Tl₂PmSmSe₄ (space group #10) | r2SCAN+rVV10 shifted to the HSE06 gap (remark: 4f levels left out) | calculated absorption onset relative to the band gap 1.05 eV | threshold energy for direct absorption of 10 per micrometer 3.45 eV | absorption coefficient at 589 nm from direct transitions 0.00 per μm | theoretical maximum power conversion efficiency of a 0.5 μm thick solar cell from direct absorption 5.0 %
Fe₁₀O₁₁F₉ (space group #1) | r2SCAN+U shifted to the HSE06 gap | calculated absorption onset relative to the band gap 0.03 eV | threshold energy for direct absorption of 10 per micrometer 1.03 eV | absorption coefficient at 589 nm from direct transitions 4.9 per μm | theoretical maximum power conversion efficiency of a 0.5 μm thick solar cell from direct absorption 30.4 %